According to PBEsol+D3(BJ), Se replacing O (Se$_{O}$) (5-fold site) in Sr$_2$MgTeO$_6$ (C2/m, No. 12) (1 out of 24) (remark: doubtful: it includes the strain energy of another functional's geometry) has an energy of substitution of 5.45 eV.
At the DFT (LDA) level, Sb substituting for S (site 5 of 5) in Mg3Zn5S5Te3 (P3m1) (1 in 15) (remark: doubtful: it includes the strain energy of another functional's geometry) shows an energy of substitution of 2.66 eV.
At the MACE-MPA-0 (machine-learned potential) level, Pb replacing Bi (Pb$_{Bi}$) in YAuBi$_2$ (P4/mmm, No. 123) (1 out of 16) shows an energy of substitution of 0.12 eV.
At the SOGGA level, As replacing Ge (As$_{Ge}$) (9-fold site) in LaNi$_6$Ge$_4$ (P-6m2, No. 187) (1 out of 12) shows an energy of substitution of 0.00 eV.
According to r2SCAN+D4, Br substituting for S (site 3 of 3) in hexagonal Ga2S3 (P61) (1 in 18) has an energy of substitution of 1.31 eV.
At the r2SCAN+D4 level, Cu substituting for Zn in Mg2ZnS2Se (Cmc21) (1 in 8) (remark: doubtful: it includes the strain energy of another functional's geometry) shows an energy of substitution of 2.12 eV.
At the DFT-HSE06 level, Cd substituting for Ag in Ba4AgIn (P4/mmm) (1 in 4) shows an energy of substitution of -0.35 eV.
At the r2SCAN+D3(BJ)-ATM level, Sb replacing Hf (Sb$_{Hf}$) in NaLaHf$_2$O$_6$ (Imm2, No. 44) (1 out of 8) (remark: doubtful: it includes the strain energy of another functional's geometry) shows an energy of substitution of 8.18 eV.
According to SevenNet-l3i5 (machine-learned potential), Sn substituting for Mg (11-fold site) in Mg4Ag2Cu (R-3m) (1 in 16) has an energy of substitution of -0.17 eV.
According to DFT-PBEsol, Ti substituting for W (next to 6 V and 2 W) in V3W5 (Im-3m) (1 in 20) has an energy of substitution of 0.22 eV.
At the DFT-PBEsol level, Ti replacing Mn (Ti$_{Mn}$) (next to 4 Mn and 4 Sn) in Mn$_2$CoSn (F-43m, No. 216) (1 out of 16) (remark: doubtful) shows an energy of substitution of -0.60 eV.
According to DFT-HSE06, B substituting for Ge in stannite Cu2ZnGeS4 (I-42m) (1 in 4) (remark: doubtful: it includes the strain energy of another functional's geometry) has an energy of substitution of 1.06 eV.
At the SOGGA level, As replacing N (As$_{N}$) in Zr$_3$GaN$_2$ (P6$_3$/mmc, No. 194) (1 out of 12) (remark: doubtful: it includes the strain energy of another functional's geometry) shows an energy of substitution of 3.92 eV.
At the r2SCAN+SOC level, Zn replacing Au (Zn$_{Au}$) in La$_6$AuGa (C2/m, No. 12) (1 out of 4) shows an energy of substitution of 0.96 eV.
According to r2SCAN+D3(BJ), As substituting for S (site 1 of 3) in HfSnS3Se (P-1) (1 in 12) has an energy of substitution of 2.24 eV.
At the r2SCAN+SOC level, Lu substituting for Nb (12-fold site) in Nb5Se4 (I4/m) (1 in 15) (remark: doubtful: it includes the strain energy of another functional's geometry) shows an energy of substitution of 0.20 eV.
According to DFT (LDA), As substituting for P in LiZnPO4 (I-4) (1 in 5) (remark: doubtful: it includes the strain energy of another functional's geometry) has an energy of substitution of 4.64 eV.
According to PET-MAD-S 1.6 (machine-learned potential), Pb replacing Al (Pb$_{Al}$) in L12 Pt$_3$Al (1 out of 8) has an energy of substitution of 2.56 eV.
According to DFT-PBEsol, Zn replacing Al (Zn$_{Al}$) in Hf$_4$NiAl (I422, No. 97) (1 out of 4) has an energy of substitution of 0.31 eV.
According to PET-MAD-S 1.6 (machine-learned potential), Br replacing S (Br$_{S}$) (site 3 of 8) in NbSn$_3$S$_8$ (P3m1, No. 156) (1 out of 24) (remark: doubtful: it includes the strain energy of another functional's geometry) has an energy of substitution of -0.13 eV.
According to r2SCAN+rVV10, Pb replacing Li (Pb$_{Li}$) (site 1 of 2) in wurtz-kesterite Li$_2$ZnSnSe$_4$ (1 out of 8) (remark: doubtful: it includes the strain energy of another functional's geometry) has an energy of substitution of 2.77 eV.
At the SCAN+rVV10 level, C replacing N (C$_{N}$) in W$_3$Ni$_2$N (P4$_1$32, No. 213) (1 out of 4) (remark: doubtful: it includes the strain energy of another functional's geometry) shows an energy of substitution of 1.01 eV.
At the SevenNet-0 (machine-learned potential) level, La replacing Sc (La$_{Sc}$) in ScRh$_4$ (C2/m, No. 12) (1 out of 6) shows an energy of substitution of 1.28 eV.
At the OFR2 level, Ga replacing vanadium (Ga$_{V}$) in orthorhombic vanadium(V) oxide (Pmmn, No. 59) (1 out of 8) shows an energy of substitution of 5.85 eV.
According to rVV10, Sc replacing W (Sc$_{W}$) (next to 6 Se) in W$_3$MoSe$_3$Te$_5$ (P3m1, No. 156) (1 out of 9) has an energy of substitution of -1.86 eV.
At the DFT-HSE06 level, Zn replacing Li (Zn$_{Li}$) in NaLiPo (P4/nmm, No. 129) (1 out of 8) (remark: doubtful: it includes the strain energy of another functional's geometry) shows an energy of substitution of 2.23 eV.
At the DFT-r2SCAN level, Li replacing Mg (Li$_{Mg}$) in Mg$_2$Ga (P6$_3$/mmc, No. 194) (1 out of 36) (remark: doubtful) shows an energy of substitution of -0.19 eV.
At the DFT-PBEsol level, Sb replacing P (Sb$_{P}$) (4-fold site) in Sr$_2$MnPt$_7$P$_3$ (F222, No. 22) (1 out of 6) shows an energy of substitution of 1.42 eV.
At the vdW-DF2 level, K replacing Cs (K$_{Cs}$) in CsAgCl$_3$ (I4/mmm, No. 139) (1 out of 6) shows an energy of substitution of 0.48 eV.
At the PET-OMat-S (machine-learned potential) level, Lu replacing Y (Lu$_{Y}$) in CaY$_2$Al$_9$ (R-3m, No. 166) (1 out of 8) shows an energy of substitution of 0.25 eV.
According to r2SCAN+D3(BJ)-ATM, Ag replacing Pd (Ag$_{Pd}$) in PdF$_4$ (palladium tetrafluoride) (I4$_1$md, No. 109) (1 out of 8) has an energy of substitution of 2.38 eV.
According to DFT-HSE06, F replacing O (F$_{O}$) (site 4 of 6) in AlNbO$_4$ (aluminium niobate) (P2, No. 3) (1 out of 24) has an energy of substitution of 0.65 eV.